First-principles data

1. amorphous Al2O3 with a surface fluorine density of 7.2 nm⁻², surface Al atom (bonded to F and 4 O, and to Cl of the adsorbate; 1.8 Å below the adsorbate-free surface's top heavy atom) beside intact adsorbed SiMe3Cl, 0.90 nm⁻² coverage: PBEsol ΔSCF on r2SCAN+rVV10 geometries (remark: its lab check passed, but had no case like this; one small patch, and a learned potential made the glass; the surface is metastable, as it has a lower form) Al 2p3/2 BE shift from the substrate signal 0.60 eV